- amorphous form of InGaZnO₄, O atom (bonded to 1 In, 1 Ga and 1 Zn; 2.84 Å from the defect) at an O vacancy (charge 0; the missing O was bonded to 2 In and 1 Ga; nearest metals In at 1.9 Å, In at 1.9 Å, Ga at 3.0 Å, In at 3.1 Å and Ga at 3.5 Å): HSE06 on r2SCAN geometries (remark: such values missed their lab check; a learned potential made the glass) quadrupole coupling C_Q of ¹⁷O 5.20 MHz